Computed values

- amorphous In-Ga-Zn oxide (In:Ga:Zn = 5:1:3), O atom (bonded to 3 In and 1 Zn; 2.65 Å from the defect) at an O vacancy (charge 0; the missing O was bonded to 2 In and 2 Zn; nearest metals Zn at 1.7 Å, Zn at 1.8 Å, In at 2.4 Å, In at 2.7 Å and Zn at 2.7 Å): DFT-r2SCAN (remark: not checked against measurements; a learned potential made the glass; with the core hole its sign may differ) initial-state O 1s binding energy relative to the average for oxygen in the defect-free film 0.62 eV, O 1s binding energy shift in the initial-state approximation, relative to the same atom without the defect 0.15 eV
- reduced-density amorphous InGaZnO4 (ρ = 4.75 g cm⁻³), O atom (neighbours In at 2.04 Å (which has 5 O), In at 2.06 Å (4 O), In at 2.14 Å (4 O); 2.99 Å from the defect) at interstitial H (charge -1; as H on metal; nearest metals In at 1.7 Å, In at 3.0 Å, Ga at 3.2 Å, In at 3.3 Å and Zn at 3.6 Å): DFT-r2SCAN (remark: not checked against measurements; a learned potential made the glass; usually not the lowest form at this charge; without the cell's charged background, about 0.2 eV higher per unit of positive charge; with the core hole its sign may differ) initial-state O 1s binding energy relative to the average for oxygen in the defect-free film -0.50 eV, O 1s binding energy shift in the initial-state approximation, relative to the same atom without the defect -0.73 eV
- amorphous Ga2O3, O atom (neighbours Ga at 1.88 Å (which has 5 O), Ga at 1.94 Å (5 O), Ga at 1.96 Å (5 O); 2.52 Å from the defect) at interstitial H (charge -1; as H on metal; nearest metals Ga at 1.6 Å, Ga at 2.1 Å, Ga at 2.8 Å, Ga at 2.8 Å and Ga at 3.5 Å): DFT-r2SCAN (remark: not checked against measurements; a learned potential made the glass; usually not the lowest form at this charge; without the cell's charged background, about 0.2 eV higher per unit of positive charge; with the core hole its sign may differ) initial-state O 1s binding energy relative to the average for oxygen in the defect-free film -0.67 eV, O 1s binding energy shift in the initial-state approximation, relative to the same atom without the defect -0.58 eV
- amorphous phase of In-Ga-Zn-O with 4:2:3 cation stoichiometry, O atom (bonded to 2 Ga and 1 Zn; 2.48 Å from the defect) at an O vacancy (charge +2; the missing O was bonded to 2 In and 1 Ga; nearest metals In at 2.3 Å, In at 2.3 Å, Ga at 2.4 Å, Zn at 2.6 Å and Zn at 3.4 Å): DFT-r2SCAN (remark: not checked against measurements; a learned potential made the glass; without the cell's charged background, about 0.2 eV higher per unit of positive charge; with the core hole its sign may differ) initial-state O 1s binding energy relative to the average for oxygen in the defect-free film 0.23 eV, O 1s binding energy shift in the initial-state approximation, relative to the same atom without the defect 0.38 eV